Relaxed structures from a DFT study of N on O's site near the interface of amorphous HfO2 on amorphous InGaZn4O7

They can include metastable forms and reference structures, such as a clean host or a free molecule. Learned potentials proposed many of the starting structures, and made any amorphous part.

A periodic cell (Ga11Hf40In11NO156Zn44, charge +3), relaxed in r2SCAN:
263
Lattice="11 0 0 0 11 0 0 0 26.5684" pbc="T T T"
O 4.382 8.565 0.121
O 10.98 7.032 0.515
O 2.956 6.422 0.635
In 1.514 2.391 0.869
O 6.799 8.908 0.864
O 9.748 9.409 0.9
Zn 7.301 7.035 1.017
Zn 0.214 10.679 1.075
O 6.187 5.475 1.308
Zn 2.814 8.305 1.323
Zn 5.884 1.714 1.391
O 1.346 4.37 1.464
In 8.013 10.456 1.508
O 5.128 10.903 1.535
O 1.813 9.817 1.782
Zn 4.409 5.909 1.88
O 10.883 1.465 2.05
Zn 10.203 7.832 2.106
O 7.764 1.327 2.337
Zn 3.333 10.929 2.263
Zn 5.556 9.114 2.411
O 2.619 1.726 2.54
O 5.386 3.176 2.555
O 8.87 3.949 2.666
Zn 6.911 4.277 2.668
O 8.47 7.103 2.726
Ga 9.3 2.186 2.765
O 4.306 7.744 2.807
Zn 1.529 5.038 3.214
O 3.491 5.356 3.601
O 0.151 6.386 3.594
O 7.056 9.855 3.562
In 3.754 3.096 3.74
Zn 0.971 1.678 3.773
In 9.109 5.535 3.993
O 10.243 9.03 4.007
O 4.038 10.491 4.149
Zn 8.168 8.45 4.178
Zn 5.879 0.156 4.425
Ga 3.752 7.036 4.419
O 9.935 1.675 4.516
O 1.726 3.393 4.454
O 7.11 4.933 4.612
Ga 0.48 7.829 4.672
O 2.268 8.231 4.791
Zn 10.062 10.751 4.886
O 5.131 1.997 4.994
O 1.237 0.148 5.235
Ga 2.744 9.983 5.258
Zn 6.424 3.348 5.418
O 10.003 4.741 5.759
O 8.187 7.315 5.773
Zn 0.978 4.413 5.937
O 4.827 7.377 5.903
Zn 9.534 2.836 6.058
Zn 6.397 6.127 6.066
O 2.264 5.807 6.294
O 8.904 10.453 6.383
O 6.083 10.884 6.48
N 0.072 7.469 6.593
Ga 1.206 1.097 6.832
Zn 4.782 1.377 6.775
O 7.752 2.462 6.806
O 5.28 4.415 6.752
Zn 5.3 9.108 6.887
O 0.336 2.681 6.994
Zn 8.256 8.806 7.138
O 3.294 9.505 7.052
Ga 7.696 0.604 7.17
Zn 2.917 7.466 7.159
Zn 3.538 4.795 7.294
In 9.373 6.126 7.288
O 2.968 1.267 7.425
O 0.769 7.996 7.44
O 7.424 5.583 7.861
O 6.57 8.526 8.232
O 0.902 10.791 8.166
In 6.539 3.769 8.427
O 5.291 2.124 8.497
O 9.131 7.852 8.604
Ga 2.88 10.684 8.555
O 10.416 5.09 8.749
Zn 0.541 3.561 8.797
O 2.482 4.117 8.851
O 3.489 6.976 8.915
O 8.006 0.282 8.954
Zn 3.379 2.469 9.237
In 6.759 6.683 9.53
O 4.51 10.452 9.508
Ga 0.501 0.656 9.781
O 10.607 2.224 9.906
O 5.382 5.039 9.935
Zn 4.09 8.469 9.95
In 10.273 8.743 10
In 6.97 9.696 10.018
O 2.31 0.937 10.072
Zn 5.542 1.165 10.123
Zn 8.345 1.556 10.424
O 7.392 3.265 10.396
In 3.308 5.475 10.381
Ga 10.185 5.787 10.395
O 0.324 7.158 10.783
O 5.825 8.06 10.812
O 2.475 9.259 10.763
O 8.363 6.158 10.87
O 10.802 10.465 10.913
O 4.241 2.401 11.035
O 6.79 0.352 11.284
O 8.557 9.02 11.334
Zn 5.672 3.699 11.411
In 3.417 10.924 11.623
Zn 8.362 4.365 11.725
O 10.389 4.509 11.711
Zn 1.894 7.844 11.841
Zn 10.763 2.613 11.867
O 2.244 4.576 11.989
O 3.71 6.808 12.117
Zn 9.327 10.618 12.224
O 9.086 1.587 12.309
Zn 2.783 2.669 12.404
Zn 8.235 7.453 12.502
O 4.826 9.778 12.639
Ga 5.07 7.942 12.717
Zn 0.546 5.455 13.032
O 1.032 1.849 13.056
Zn 6.388 10.886 13.141
O 5.16 4.111 13.199
O 3.757 1.016 13.38
O 6.537 7.053 13.417
Zn 3.481 5.211 13.51
O 1.32 7.235 13.526
O 8.188 4.13 13.607
O 9.489 6.7 13.801
O 10.158 9.989 13.847
O 6.571 1.702 13.909
Ga 8.311 2.3 13.914
Zn 0.779 0.114 14.01
Zn 6.478 5.125 14.079
Zn 10.687 8.139 14.289
O 7.226 9.6 14.32
O 2.981 3.28 14.372
O 10.958 4.366 14.621
Hf 4.822 2.329 14.707
O 4.514 8.262 14.674
O 2.091 9.828 14.732
Zn 4.035 10.329 14.652
Hf 1.2 2.859 15.077
O 9.364 1.519 15.197
Hf 9.276 5.326 15.337
O 3.064 5.851 15.331
Hf 2.495 7.788 15.25
Hf 6.543 7.894 15.541
Hf 8.786 10.306 15.461
O 7.276 5.95 15.657
O 1.02 1.035 15.771
O 4.734 0.724 15.992
O 5.151 3.851 16.002
O 0.62 7.714 16.02
O 8.23 3.789 16.21
O 8.505 8.352 16.158
O 7.568 0.46 16.585
O 10.418 9.93 16.56
O 1.911 3.478 16.855
O 5.285 6.554 16.974
O 2.917 8.838 17.003
O 5.879 9.117 17.009
Hf 1.412 10.358 16.965
Hf 3.448 4.84 17.078
O 9.772 6.006 17.144
Hf 8.771 2.106 17.219
Hf 6.618 4.721 17.394
Hf 10.229 7.979 17.497
Hf 5.826 0.103 17.672
O 10.242 3.502 18.071
Hf 4.427 7.956 18.143
O 2.011 0.769 18.178
O 10.144 0.977 18.283
O 7.241 2.861 18.302
O 2.952 6.324 18.348
Hf 0.911 2.36 18.548
O 4.87 4.3 18.474
O 0.572 9.275 18.58
O 7.645 5.853 18.746
O 8.849 8.66 18.925
O 4.629 9.928 18.908
O 7.404 0.252 19.047
O 5.081 1.523 19.197
Hf 9.539 5.136 19.197
O 0.193 6.752 19.24
O 2.246 3.829 19.318
Hf 9.27 10.629 19.59
O 5.582 7.458 19.786
Hf 4.152 3.263 20.065
Hf 1.762 5.677 20.134
Hf 7.635 7.691 20.247
Hf 7.147 1.999 20.312
O 8.599 3.641 20.377
Hf 1.077 8.835 20.436
O 0.553 2.016 20.514
Hf 4.324 10.994 20.546
O 2.365 10.364 20.602
O 2.665 7.568 20.71
O 10.879 4.679 20.77
O 8.914 1.133 20.853
O 8.923 6.404 20.936
O 10.809 10.35 21.02
O 5.857 3.425 21.107
O 3.309 1.707 21.158
O 3.565 5.031 21.203
O 8.283 9.516 21.274
O 6.11 0.535 21.448
Hf 9.937 2.749 21.588
Hf 4.663 7.325 21.643
Hf 1.549 0.792 21.839
O 4.688 9.418 21.831
O 10.925 7.935 22.035
O 6.679 7.943 22.126
O 1.371 5.872 22.322
Hf 10.151 5.889 22.486
O 7.827 2.515 22.677
O 5.716 5.859 22.665
Hf 6.552 10.002 22.672
Hf 9.864 9.833 22.839
O 1.677 3.158 22.923
O 10.8 1.121 22.964
Hf 6.498 4.038 22.979
O 1.535 9.68 22.955
Hf 2.9 4.595 23.12
O 10.264 3.915 23.236
O 8.232 5.436 23.431
O 3.564 7.293 23.357
Hf 1.532 7.661 23.419
O 4.58 3.437 23.634
O 8.244 10.827 23.562
O 8.839 8.188 23.74
O 2.386 0.934 23.753
Hf 7.082 7.043 24.059
O 5.676 0.559 24.245
Hf 0.464 2.446 24.508
O 10.962 6.674 24.45
O 6.022 8.853 24.481
Hf 7.728 1.464 24.632
O 10.729 9.65 24.742
Hf 4.027 1.832 24.848
O 2.463 5.625 24.835
Zn 9.077 4.117 24.917
Hf 1.798 10.389 24.932
O 7.139 3.524 24.977
O 9.503 2.038 25.14
O 5.598 6.079 25.27
O 2.12 8.387 25.262
Hf 3.909 7.119 25.425
O 2.326 2.874 25.57
Hf 9.862 8.021 25.598
O 10.913 4.076 25.754
O 3.607 10.969 25.778
O 8.198 6.936 25.874
Hf 5.516 10.149 26.023
O 0.818 0.792 26.081
Zn 5.866 4.338 26.248
O 7.219 0.378 26.325
O 5.033 2.563 26.399
Hf 1.104 5.538 26.386

A periodic cell (Ga11Hf40In11NO156Zn44, charge +4, net moment 1 μB), relaxed in r2SCAN:
263
Lattice="11 0 0 0 11 0 0 0 26.5684" pbc="T T T"
O 1.181 0.229 0.055
O 4.329 8.494 0.103
O 0.081 6.891 0.287
O 2.973 6.262 0.652
O 6.789 8.868 0.833
Zn 7.207 6.977 0.939
O 9.686 9.183 0.867
In 1.351 2.109 0.997
O 6.164 5.383 1.274
Zn 5.755 1.649 1.392
Zn 2.937 8.132 1.419
Zn 0.172 10.311 1.395
In 8.047 10.424 1.483
O 1.243 4.147 1.605
O 5.022 10.808 1.556
Zn 10.048 7.261 1.81
Zn 4.391 5.695 1.952
O 10.741 1.243 2.171
O 7.683 1.281 2.334
O 1.67 9.264 2.323
O 5.249 3.156 2.52
Zn 5.624 9.053 2.469
Zn 3.318 10.769 2.483
O 2.517 1.5 2.67
Zn 6.851 4.183 2.696
O 8.379 6.989 2.678
O 8.805 3.902 2.768
O 4.399 7.63 2.797
Ga 9.212 2.123 2.861
Zn 1.422 5.024 3.282
O 0.175 6.531 3.393
O 7.086 9.798 3.568
O 3.389 5.311 3.655
Ga 0.794 8.259 3.728
In 3.663 2.99 3.773
Zn 0.879 1.57 3.908
O 10.241 9.213 3.894
In 8.969 5.535 4.119
Zn 8.354 8.454 4.101
O 4.054 10.328 4.263
O 1.669 3.314 4.437
Ga 3.764 7.006 4.407
Zn 5.881 0.029 4.553
O 9.892 1.661 4.601
O 6.956 4.859 4.644
O 2.259 8.139 4.857
Zn 10.066 10.748 4.989
O 4.998 1.936 5.066
O 1.254 0.065 5.412
Ga 2.753 9.879 5.419
Zn 6.293 3.287 5.507
O 8.43 7.192 5.647
O 9.967 4.596 5.723
Zn 0.873 4.067 5.977
O 4.718 7.168 5.951
Zn 9.453 2.752 6.165
Zn 6.29 5.999 6.153
O 8.851 10.428 6.391
O 1.857 5.644 6.544
O 6.076 10.972 6.542
Zn 4.66 1.385 6.901
O 7.683 2.427 6.886
O 5.162 4.322 6.887
N 0.791 6.573 6.907
Zn 8.343 8.704 7.05
Ga 1.17 0.902 7.081
O 0.28 2.501 7.106
In 9.543 6.057 7.229
Zn 3.216 7.535 7.242
O 3.331 9.516 7.165
Ga 7.7 0.569 7.263
Zn 5.315 9.446 7.446
O 1.262 7.599 7.496
Zn 3.541 4.945 7.629
O 2.901 1.128 7.722
O 7.476 5.487 7.768
O 6.75 8.435 8.211
O 9.438 7.815 8.387
In 6.553 3.669 8.482
O 0.836 10.643 8.456
O 5.285 2.035 8.638
O 10.302 4.908 8.786
Zn 0.562 3.498 8.878
O 3.83 6.704 8.866
Ga 2.853 10.437 8.885
O 8.095 0.179 9.003
O 2.488 4.036 9.053
O 4.767 10.26 9.275
Zn 3.412 2.371 9.379
In 6.8 6.551 9.429
In 10.455 8.853 9.78
O 10.679 2.137 9.983
O 5.461 4.906 10.043
Zn 4.228 8.308 10.023
Ga 0.612 0.61 10.072
In 6.98 9.624 10.093
Zn 5.435 0.939 10.243
Ga 10.248 5.836 10.334
O 2.436 0.803 10.377
O 7.47 3.208 10.417
O 2.55 9.18 10.381
Zn 8.35 1.488 10.453
In 3.428 5.428 10.518
O 0.377 7.212 10.666
O 8.421 6.141 10.79
O 5.966 7.845 10.767
O 10.945 10.34 11.148
O 4.332 2.291 11.224
O 8.667 8.963 11.197
O 6.898 0.344 11.337
Zn 5.779 3.567 11.492
Zn 8.446 4.36 11.639
O 10.459 4.518 11.645
Zn 1.796 7.95 11.823
Zn 10.74 2.626 11.9
O 2.319 4.551 12.067
O 3.64 6.924 12.099
O 4.985 9.71 12.09
In 3.186 10.665 12.074
Zn 9.236 10.548 12.192
Zn 2.776 2.635 12.308
O 9.143 1.549 12.368
Zn 8.247 7.431 12.35
Ga 5.097 7.974 12.652
O 1.102 1.74 12.933
Zn 0.618 5.298 12.999
O 5.169 4.168 13.24
Zn 6.152 10.986 13.154
O 6.574 7.152 13.397
O 2.051 9.467 13.392
O 8.214 4.149 13.527
O 1.179 7.052 13.493
Zn 3.468 5.143 13.618
O 4.127 0.64 13.744
Zn 0.713 10.901 13.698
O 9.392 6.697 13.767
Ga 8.368 2.325 13.921
O 10.022 9.955 13.89
O 6.619 1.806 13.973
Zn 6.54 5.221 13.964
Zn 10.603 8.095 14.205
O 2.955 3.107 14.285
O 7.118 9.748 14.349
O 10.944 4.195 14.54
O 4.502 8.371 14.519
Hf 4.863 2.424 14.751
Hf 2.47 7.895 14.902
Hf 1.156 2.638 14.996
O 9.502 1.639 15.241
Hf 9.277 5.281 15.209
O 2.981 5.979 15.329
Zn 4.253 10.329 15.272
O 1.223 0.67 15.436
Hf 6.561 7.979 15.467
Hf 8.729 10.381 15.478
O 7.278 6.009 15.586
O 0.687 8.214 15.917
O 4.99 4.04 16.013
O 8.134 3.842 16.146
O 8.457 8.45 16.148
O 4.735 1.086 16.262
O 2.978 9.258 16.528
O 7.549 0.621 16.555
O 1.839 3.425 16.722
O 5.732 9.365 16.819
O 10.233 10.109 16.817
O 9.814 6.13 16.919
O 5.375 6.797 16.921
Hf 1.288 10.416 17.024
Hf 3.307 4.897 17.094
Hf 8.732 2.219 17.204
Hf 6.57 4.869 17.3
Hf 10.234 8.042 17.462
Hf 5.833 0.277 17.717
O 10.212 3.658 17.981
Hf 4.399 8.118 18.033
O 1.877 0.913 18.111
O 2.926 6.589 18.229
O 10.134 1.188 18.337
O 7.194 3.002 18.279
O 4.831 4.528 18.443
Hf 0.855 2.53 18.54
O 7.647 6.012 18.631
O 0.717 9.214 18.619
O 8.884 8.743 18.895
O 4.56 10.072 18.887
O 7.407 0.386 19.031
O 0.102 6.708 19.036
O 2.272 4.07 19.116
Hf 9.511 5.244 19.097
O 5.083 1.677 19.222
Hf 9.253 10.738 19.548
O 5.513 7.604 19.688
Hf 4.182 3.462 20.032
Hf 1.69 5.85 20.067
Hf 7.608 7.789 20.16
Hf 7.135 2.144 20.274
O 8.558 3.773 20.341
O 0.596 2.228 20.512
Hf 1.148 9.15 20.538
Hf 4.324 0.163 20.552
O 2.352 10.711 20.647
O 10.858 4.799 20.671
O 8.88 1.261 20.818
O 2.592 7.713 20.759
O 8.872 6.509 20.862
O 10.731 10.527 20.985
O 5.867 3.567 21.105
O 3.552 5.182 21.111
O 3.382 1.951 21.203
O 8.245 9.624 21.22
O 6.12 0.656 21.425
Hf 9.904 2.867 21.519
Hf 4.637 7.428 21.584
O 4.661 9.534 21.81
Hf 1.59 1.139 21.948
O 10.9 8.056 21.897
O 6.642 8.041 22.048
O 1.341 5.928 22.231
Hf 10.12 6.005 22.393
O 5.711 5.947 22.594
Hf 6.588 10.112 22.61
O 7.855 2.624 22.727
Hf 9.87 9.92 22.814
O 10.771 1.344 22.939
O 1.711 3.22 22.932
O 1.473 9.774 22.861
Hf 6.516 4.121 22.989
Hf 2.922 4.697 23.042
O 10.227 4.07 23.136
O 3.531 7.174 23.306
Hf 1.521 7.738 23.284
O 8.176 5.543 23.357
O 8.266 10.935 23.525
O 4.577 3.534 23.65
O 8.768 8.298 23.733
O 2.412 1.015 23.847
Hf 6.997 7.142 23.961
O 5.764 0.716 24.154
O 10.921 6.82 24.204
O 6.036 8.954 24.422
Hf 0.151 2.822 24.473
Hf 7.83 1.551 24.679
Hf 4.167 1.76 24.706
O 10.735 9.702 24.708
O 2.418 5.518 24.838
Hf 1.83 10.398 24.944
O 7.172 3.592 25.044
O 2.162 8.404 25.132
Zn 8.743 4.84 25.209
O 5.582 6.13 25.215
O 9.626 1.854 25.329
Hf 3.805 7.034 25.421
Hf 9.899 8.026 25.508
O 3.731 10.912 25.637
O 10.502 4.392 25.707
O 1.743 3.053 25.761
O 8.245 6.78 25.813
Hf 5.525 10.077 26.058
Zn 5.76 4.307 26.226
O 7.168 0.387 26.322
O 4.87 2.557 26.377
Hf 1.174 5.192 26.468

A periodic cell (Ga11Hf40In11NO156Zn44, charge +4, net moment 1 μB), relaxed in r2SCAN:
263
Lattice="11 0 0 0 11 0 0 0 26.5684" pbc="T T T"
O 1.184 0.242 0.043
O 4.348 8.49 0.106
O 0.102 6.888 0.283
O 2.995 6.26 0.656
O 6.814 8.863 0.833
Zn 7.233 6.971 0.944
O 9.713 9.182 0.874
In 1.415 2.099 1.015
O 6.209 5.368 1.284
Zn 5.783 1.632 1.402
Zn 2.974 8.132 1.435
Zn 0.198 10.321 1.4
In 8.072 10.418 1.486
O 1.28 4.135 1.615
O 5.037 10.794 1.586
Zn 10.066 7.257 1.801
Zn 4.434 5.703 1.941
O 10.807 1.239 2.199
O 7.745 1.27 2.345
O 1.697 9.268 2.316
Zn 5.655 9.034 2.473
O 5.326 3.124 2.558
Zn 3.351 10.766 2.555
O 2.568 1.514 2.707
Zn 6.918 4.17 2.7
O 8.412 6.977 2.694
O 8.879 3.893 2.771
O 4.431 7.617 2.805
Ga 9.272 2.11 2.871
Zn 1.489 5 3.294
O 0.212 6.499 3.368
O 3.467 5.283 3.635
O 7.113 9.78 3.573
Ga 0.831 8.234 3.696
In 3.73 2.988 3.812
Zn 0.93 1.616 3.949
O 10.276 9.184 3.911
In 9.058 5.525 4.115
Zn 8.384 8.445 4.113
O 4.066 10.315 4.338
Ga 3.815 6.967 4.428
O 1.728 3.344 4.509
O 9.94 1.658 4.622
Zn 5.914 10.983 4.579
O 7.064 4.805 4.664
O 2.31 8.107 4.807
Zn 10.115 10.738 4.997
O 5.083 1.88 5.074
O 1.274 0.043 5.415
Zn 6.423 3.197 5.485
Ga 2.757 9.82 5.466
O 8.429 7.186 5.671
O 10.057 4.66 5.776
O 4.832 7.198 5.933
Zn 1.01 4.316 6.035
Zn 6.31 5.943 6.115
Zn 9.571 2.775 6.184
N 0.229 7.444 6.332
O 8.879 10.373 6.383
O 2.244 5.676 6.522
O 6.106 10.866 6.581
O 5.264 4.214 6.842
Zn 4.729 1.305 6.904
O 7.779 2.378 6.898
O 0.604 8.332 6.954
Ga 1.219 0.939 7.055
O 0.387 2.567 7.08
Zn 8.288 8.688 7.077
Zn 3.194 7.238 7.209
O 3.213 9.277 7.212
Ga 7.74 0.517 7.267
In 9.412 6.027 7.283
Zn 3.533 4.585 7.408
Zn 5.236 9.309 7.405
O 2.965 1.022 7.678
O 7.441 5.453 7.805
O 6.713 8.39 8.237
O 9.391 7.81 8.439
O 0.828 10.688 8.425
In 6.568 3.609 8.489
O 5.311 1.975 8.65
O 10.503 5.052 8.729
Zn 0.598 3.503 8.866
Ga 2.805 10.375 8.873
O 8.135 0.126 9.015
O 2.545 3.958 9.008
O 3.795 6.851 8.971
O 4.727 10.225 9.244
Zn 3.431 2.297 9.391
In 6.703 6.524 9.451
In 10.317 8.868 9.891
Ga 0.576 0.632 10.032
O 10.659 2.177 9.958
O 5.424 4.863 10.009
Zn 4.218 8.386 10.098
In 6.968 9.595 10.082
Zn 5.403 0.867 10.258
Ga 10.242 5.852 10.334
O 2.396 0.819 10.363
O 7.466 3.196 10.423
In 3.392 5.435 10.431
O 2.491 9.222 10.442
Zn 8.327 1.468 10.453
O 0.344 7.248 10.683
O 8.401 6.123 10.762
O 5.974 7.842 10.826
O 10.855 10.414 11.137
O 4.338 2.234 11.247
O 6.892 0.307 11.34
O 8.616 8.958 11.267
Zn 5.754 3.549 11.484
Zn 8.433 4.358 11.649
O 10.444 4.52 11.626
Zn 1.793 7.94 11.831
Zn 10.727 2.62 11.887
O 2.3 4.555 12.001
O 3.631 6.894 12.135
O 4.915 9.713 12.074
In 3.12 10.696 12.094
Zn 9.165 10.578 12.233
Zn 2.761 2.655 12.286
O 9.114 1.577 12.37
Zn 8.19 7.391 12.361
Ga 5.067 7.981 12.677
O 1.091 1.744 12.93
Zn 0.609 5.293 12.984
O 5.152 4.167 13.224
Zn 6.106 10.978 13.157
O 6.536 7.142 13.429
O 2.01 9.477 13.422
O 8.192 4.158 13.534
Zn 3.467 5.203 13.546
O 1.162 7.046 13.493
Zn 0.675 10.918 13.722
O 4.104 0.636 13.76
O 9.373 6.695 13.764
Ga 8.341 2.334 13.931
O 9.996 9.959 13.896
O 6.593 1.806 13.961
Zn 6.507 5.207 13.997
Zn 10.584 8.097 14.194
O 2.944 3.129 14.261
O 7.094 9.75 14.348
O 10.933 4.199 14.529
O 4.479 8.392 14.532
Hf 4.842 2.433 14.742
Hf 2.447 7.902 14.908
Hf 1.16 2.658 14.992
O 9.475 1.631 15.24
Hf 9.266 5.284 15.211
O 2.98 5.984 15.309
Zn 4.23 10.338 15.293
O 1.205 0.695 15.449
Hf 6.541 7.977 15.478
Hf 8.704 10.38 15.484
O 7.271 6.009 15.601
O 0.665 8.209 15.917
O 4.997 4.049 16.002
O 8.131 3.836 16.146
O 8.436 8.451 16.154
O 4.724 1.102 16.269
O 2.953 9.267 16.542
O 7.531 0.627 16.557
O 1.845 3.441 16.719
O 5.715 9.371 16.826
O 10.216 10.11 16.813
O 9.803 6.13 16.922
O 5.356 6.801 16.923
Hf 1.268 10.431 17.033
Hf 3.312 4.915 17.073
Hf 8.729 2.215 17.208
Hf 6.569 4.866 17.309
Hf 10.222 8.044 17.463
Hf 5.822 0.287 17.722
O 10.209 3.658 17.985
Hf 4.389 8.126 18.042
O 1.878 0.922 18.116
O 2.918 6.594 18.225
O 10.138 1.185 18.335
O 7.196 3.01 18.285
O 4.826 4.529 18.435
Hf 0.856 2.539 18.545
O 7.642 6.014 18.638
O 0.696 9.227 18.626
O 8.873 8.747 18.898
O 4.555 10.079 18.897
O 7.409 0.396 19.03
O 0.098 6.71 19.036
O 2.267 4.072 19.126
Hf 9.508 5.246 19.102
O 5.085 1.681 19.228
Hf 9.253 10.739 19.553
O 5.511 7.609 19.691
Hf 4.181 3.469 20.03
Hf 1.69 5.854 20.066
Hf 7.606 7.791 20.165
Hf 7.135 2.147 20.279
O 8.559 3.776 20.35
O 0.591 2.231 20.517
Hf 1.148 9.156 20.542
Hf 4.324 0.169 20.561
O 10.856 4.803 20.676
O 2.351 10.717 20.652
O 8.88 1.263 20.823
O 2.595 7.718 20.756
O 8.873 6.513 20.866
O 10.729 10.53 20.993
O 5.866 3.571 21.108
O 3.557 5.189 21.113
O 3.38 1.961 21.2
O 8.244 9.627 21.225
O 6.121 0.66 21.432
Hf 9.902 2.868 21.53
Hf 4.64 7.43 21.588
O 4.662 9.537 21.817
O 10.903 8.057 21.898
Hf 1.592 1.146 21.952
O 6.643 8.043 22.055
O 1.346 5.929 22.232
Hf 10.124 6.005 22.395
O 5.716 5.95 22.6
Hf 6.59 10.115 22.616
O 7.859 2.626 22.732
Hf 9.873 9.922 22.822
O 10.777 1.343 22.949
O 1.715 3.218 22.94
O 1.477 9.773 22.863
Hf 6.518 4.123 22.993
Hf 2.926 4.697 23.044
O 10.233 4.07 23.147
O 3.535 7.17 23.308
Hf 1.526 7.739 23.286
O 8.181 5.545 23.361
O 8.268 10.936 23.534
O 4.582 3.536 23.659
O 8.775 8.3 23.739
O 2.435 1.008 23.841
Hf 7.004 7.144 23.967
O 5.768 0.722 24.166
O 10.927 6.82 24.203
O 6.044 8.959 24.43
Hf 0.158 2.82 24.487
Hf 7.83 1.554 24.686
Hf 4.172 1.767 24.722
O 10.745 9.702 24.711
O 2.425 5.516 24.843
Hf 1.842 10.399 24.943
O 7.18 3.594 25.047
O 2.175 8.406 25.132
Zn 8.759 4.837 25.208
O 5.594 6.131 25.225
O 9.626 1.858 25.335
Hf 3.814 7.034 25.423
Hf 9.914 8.024 25.51
O 10.519 4.391 25.719
O 3.738 10.917 25.655
O 1.763 3.045 25.765
O 8.263 6.777 25.817
Hf 5.532 10.078 26.069
Zn 5.776 4.303 26.235
O 7.165 0.4 26.343
O 4.874 2.56 26.398
Hf 1.195 5.183 26.481
